[r2SCAN] Mn17Si2C4 [P21/m]: number of electrons in occupied 3d states per Mn atom = 5.7, Mn 3d-band center vs. EF (occupied states) = -2.75 eV, number of electrons in occupied 3p states per Si atom = 3.4, Si 3p-band center vs. EF (occupied states) = -4.19 eV, number of electrons in occupied 2p states per C atom = 3.6, C 2p-band center vs. EF (occupied states) = -5.02 eV
[r2SCAN] ZrTaNb4 [C2/m]: number of electrons in occupied 4d states per Zr atom = 3.1, Zr 4d-band center vs. EF (occupied states) = -1.53 eV, number of electrons in occupied 5d states per Ta atom = 3.9, Ta 5d-band center vs. EF (occupied states) = -1.65 eV, number of electrons in occupied 4d states per Nb atom = 4.3, Nb 4d-band center vs. EF (occupied states) = -1.61 eV
[r2SCAN] elpasolite Cs2NaLaF6: number of electrons in occupied 2p states per F atom = 5.7, normalized first moment of the occupied F 2p projected density of states about the VBM = -0.64 eV
[r2SCAN+rVV10] C7H13NO4 [Pc]: number of electrons in occupied 2p states per N atom = 3.8, normalized first moment of the occupied N 2p projected density of states about the VBM = -4.85 eV
[r2SCAN+rVV10] C12H12FN5O3 [P-1]: number of electrons in occupied 2p states per C atom = 2.5, normalized first moment of the occupied C 2p projected density of states about the VBM = -5.13 eV, number of electrons in occupied 1s states per H atom = 0.6, normalized first moment of the occupied H 1s projected density of states about the VBM = -6.59 eV, number of electrons in occupied 2p states per O atom = 4.8, normalized first moment of the occupied O 2p projected density of states about the VBM = -3.14 eV
[r2SCAN] Ba2Zn4Ge3Si [P-4m2]: number of electrons in occupied 5p states per Ba atom = 6.0, Ba 5p-band center vs. EF (occupied states) = -13.45 eV, number of electrons in occupied 3d states per Zn atom = 10, Zn 3d-band center vs. EF (occupied states) = -7.49 eV, number of electrons in occupied 4s states per Ge atom = 1.7, Ge 4s-band center vs. EF (occupied states) = -8.34 eV
[r2SCAN+rVV10] C18H9Cl3N6O3 [P-1]: number of electrons in occupied 2p states per N atom = 3.5, normalized first moment of the occupied N 2p projected density of states about the VBM = -3.89 eV, number of electrons in occupied 3p states per Cl atom = 5.1, normalized first moment of the occupied Cl 3p projected density of states about the VBM = -3.18 eV
[r2SCAN+rVV10] NpCl3F [C2/m]: number of electrons in occupied 2p states per F atom = 5.3, normalized first moment of the occupied F 2p projected density of states about the VBM = -4.24 eV
[r2SCAN+U] Gd2W2O7 [I41/a]: number of electrons in occupied 2p states per O atom = 4.9, normalized first moment of the occupied O 2p projected density of states about the VBM = -4.77 eV
[r2SCAN] Cr2SbS2 [P21/m]: number of electrons in occupied 3p states per S atom = 4.6, S 3p-band center vs. EF (occupied states) = -3.58 eV
[r2SCAN] Hf3Cu4Si2 [P-62m]: number of electrons in occupied 5d states per Hf atom = 3.3, Hf 5d-band center vs. EF (occupied states) = -2.77 eV, number of electrons in occupied 3d states per Cu atom = 9.7, Cu 3d-band center vs. EF (occupied states) = -3.60 eV, number of electrons in occupied 3p states per Si atom = 3.2, Si 3p-band center vs. EF (occupied states) = -3.65 eV
[r2SCAN] Sc2HfPd3Ge3 [Amm2]: number of electrons in occupied 3d states per Sc atom = 1.8, Sc 3d-band center vs. EF (occupied states) = -2.18 eV, number of electrons in occupied 5d states per Hf atom = 3.0, Hf 5d-band center vs. EF (occupied states) = -2.48 eV, number of electrons in occupied 4d states per Pd atom = 9.2, Pd 4d-band center vs. EF (occupied states) = -3.58 eV
[r2SCAN] Mg3Ga3Sn [P63/m]: number of electrons in occupied 5p states per Sn atom = 3.6, Sn 5p-band center vs. EF (occupied states) = -2.89 eV
[r2SCAN] Ba2Pd2Sn [C2/c]: number of electrons in occupied 5p states per Ba atom = 6.0, Ba 5p-band center vs. EF (occupied states) = -13.94 eV, number of electrons in occupied 4d states per Pd atom = 9.5, Pd 4d-band center vs. EF (occupied states) = -2.80 eV, number of electrons in occupied 5s states per Sn atom = 1.6, Sn 5s-band center vs. EF (occupied states) = -7.28 eV
[r2SCAN] Ba2RhIrZn6 [R-3m]: number of electrons in occupied 3d states per Zn atom = 10, Zn 3d-band center vs. EF (occupied states) = -7.17 eV
[r2SCAN] LaNi5Ge2 [Immm]: number of electrons in occupied 5d states per La atom = 2.4, La 5d-band center vs. EF (occupied states) = -2.76 eV, number of electrons in occupied 4f states per La atom = 0.2, La 4f-band center vs. EF (occupied states) = -1.93 eV, number of electrons in occupied 3d states per Ni atom = 8.9, Ni 3d-band center vs. EF (occupied states) = -1.98 eV
[r2SCAN] MgGa2HfO6 [R3]: number of electrons in occupied 2p states per O atom = 5.0, normalized first moment of the occupied O 2p projected density of states about the VBM = -1.86 eV
[r2SCAN] CaAu2GaAl [P4/nmm]: number of electrons in occupied 3p states per Al atom = 2.6, Al 3p-band center vs. EF (occupied states) = -3.21 eV
[r2SCAN] MgZr4C3 [R-3m]: number of electrons in occupied 4d states per Zr atom = 2.9, number of electrons in occupied 2p states per C atom = 3.3, C 2p-band center vs. EF (occupied states) = -3.05 eV
[r2SCAN+rVV10] C32H30Cl4N4O4 [P-1]: number of electrons in occupied 2p states per C atom = 2.7, normalized first moment of the occupied C 2p projected density of states about the VBM = -4.74 eV, number of electrons in occupied 1s states per H atom = 0.6, normalized first moment of the occupied H 1s projected density of states about the VBM = -5.33 eV, number of electrons in occupied 2p states per O atom = 4.7, normalized first moment of the occupied O 2p projected density of states about the VBM = -3.98 eV
[r2SCAN] La2VZnN [P4/mmm]: number of electrons in occupied 3d states per Zn atom = 9.9, Zn 3d-band center vs. EF (occupied states) = -7.08 eV, number of electrons in occupied 2p states per N atom = 4.0, N 2p-band center vs. EF (occupied states) = -3.88 eV
[r2SCAN] Ti3SbN [Cmcm]: number of electrons in occupied 2p states per N atom = 4.2, N 2p-band center vs. EF (occupied states) = -5.43 eV
[r2SCAN] Pd4ZnIn3 [P4/mmm]: number of electrons in occupied 5p states per In atom = 2.1, In 5p-band center vs. EF (occupied states) = -3.96 eV
[r2SCAN+U] Zn3Ni2Mn4O12 [C2/c]: number of electrons in occupied 3d states per Zn atom = 9.9, normalized first moment of the occupied Zn 3d projected density of states about the VBM = -5.68 eV, number of electrons in occupied 3d states per Ni atom = 8.2, normalized first moment of the occupied Ni 3d projected density of states about the VBM = -3.18 eV, number of electrons in occupied 3d states per Mn atom = 4.8, normalized first moment of the occupied Mn 3d projected density of states about the VBM = -4.58 eV
[r2SCAN] Cs3Cd2F7 [I4/mmm]: number of electrons in occupied 5p states per Cs atom = 5.9, normalized first moment of the occupied Cs 5p projected density of states about the VBM = -5.34 eV, number of electrons in occupied 4d states per Cd atom = 9.9, normalized first moment of the occupied Cd 4d projected density of states about the VBM = -5.14 eV, number of electrons in occupied 2p states per F atom = 5.8, normalized first moment of the occupied F 2p projected density of states about the VBM = -1.56 eV
[r2SCAN] Ta4GeC2P [P-6m2]: number of electrons in occupied 2p states per C atom = 3.3, C 2p-band center vs. EF (occupied states) = -5.28 eV, number of electrons in occupied 3p states per P atom = 3.7, P 3p-band center vs. EF (occupied states) = -4.71 eV
[r2SCAN+rVV10] CsVS3 [P-1]: number of electrons in occupied 5p states per Cs atom = 6.0, normalized first moment of the occupied Cs 5p projected density of states about the VBM = -8.50 eV, number of electrons in occupied 3d states per V atom = 3.7, normalized first moment of the occupied V 3d projected density of states about the VBM = -2.80 eV, number of electrons in occupied 3p states per S atom = 4.6, normalized first moment of the occupied S 3p projected density of states about the VBM = -3.11 eV
[r2SCAN] YSc [C2/m]: number of electrons in occupied 4d states per Y atom = 2.2, Y 4d-band center vs. EF (occupied states) = -0.98 eV, number of electrons in occupied 3d states per Sc atom = 1.7, Sc 3d-band center vs. EF (occupied states) = -0.76 eV
[r2SCAN] Ra2AuInO4 [P4/mmm]: number of electrons in occupied 2p states per O atom = 5.2, normalized first moment of the occupied O 2p projected density of states about the VBM = -1.97 eV
[r2SCAN] AgZr6N4 [Cmcm]: number of electrons in occupied 4d states per Ag atom = 9.6, Ag 4d-band center vs. EF (occupied states) = -5.75 eV, number of electrons in occupied 4d states per Zr atom = 2.7, Zr 4d-band center vs. EF (occupied states) = -3.02 eV, number of electrons in occupied 2p states per N atom = 4.1, N 2p-band center vs. EF (occupied states) = -5.10 eV
[r2SCAN+rVV10] Cs6OTe2 [Fm-3m]: number of electrons in occupied 5p states per Te atom = 5.3, normalized first moment of the occupied Te 5p projected density of states about the VBM = -0.47 eV
[r2SCAN] Sc8Ni2Ir [C2/m]: number of electrons in occupied 3d states per Sc atom = 1.9, Sc 3d-band center vs. EF (occupied states) = -1.43 eV, number of electrons in occupied 3d states per Ni atom = 8.8, Ni 3d-band center vs. EF (occupied states) = -2.04 eV, number of electrons in occupied 5d states per Ir atom = 8.1, Ir 5d-band center vs. EF (occupied states) = -3.02 eV